Within PBE+D3(BJ), a sheet of β-GaSe [P63/mmc] (3 layers) is found to have a CBM depth below vacuum of 4.0 eV. In the lab, GaSe (phase not stated) shows an electron affinity of 3.35 eV. CsRbS3 [Cmc21] was studied in DFT-PBE, where its E_form equals -0.8 eV atom⁻¹. Within DFT-PBE, the (110) surface of zinc-blende InP [F-43m] (8.4 Å film) is found to have a CBM depth below vacuum of 4.0 eV. Measurements on it find an electron affinity of 4.38 eV (single crystal, (110) face, photoelectric threshold minus gap). MgZn3Te4 [P-43m, no. 215] was studied in DFT-PBE (remark: doubtful), where its static ε_r equals 11.